First-principles data

- Mo1 Pt5, (010) thin film, about 12 Å thick, with Au for the outermost Pt: LDA DOS within ~0.2 eV of EF 0.716 states/eV per atom
- Ca3 Fe1 N3(001) surface (space group Cmcm), 12.4 Å film: PBEsol DOS within ~0.2 eV of EF 0.399 states/eV per atom, spin polarization near the Fermi level 8.92 %, maximum spin magnetic moment on a single atom 1.590 μ_B
- Pt2 Sn1 Y1, (10-10) thin film, about 12 Å thick, with Pd for the outermost Pt: optPBE-vdW DOS within ~0.2 eV of EF 0.392 states/eV per atom
- Ca1 In2 Pd1, (001) thin film, about 8 Å thick: PBEsol DOS within ~0.2 eV of EF 0.689 states/eV per atom
- F2 O2 Rb1(100) surface (space group C2/m), 6.7 Å film: r²SCAN DOS within ~0.2 eV of EF 0.232 states/eV per atom
- Al1 Cu1 Ni2(100) surface (space group I4/mmm), 9.3 Å film: r²SCAN DOS within ~0.2 eV of EF 0.426 states/eV per atom
- Cu1 Ni3 Sn3(010) surface (space group Cm), 6.1 Å film: r²SCAN DOS within ~0.2 eV of EF 0.598 states/eV per atom
- Au2 Mg1 Sc1 (space group Fm-3m): r²SCAN DOS within ~0.2 eV of EF 0.481 states/eV per atom, mean magnitude of the group velocity on the Fermi surface 7.769 10⁵ m/s